DFT results

| compound | symmetry | system | theory | result |
|---|---|---|---|---|
| Ta2MoPd9 | P4/mmm | - | DFT (r2SCAN) | density of states within about 0.4 eV of the Fermi level 0.636 states/eV per atom; spin polarisation near the Fermi level 40.21 % |
| PdCrSe4 | P2/m | spins alternating (010) planes | r2SCAN+rVV10 | density of states within about 0.4 eV of the Fermi level 0.418 states/eV per atom; largest spin moment on one atom 2.883 μB |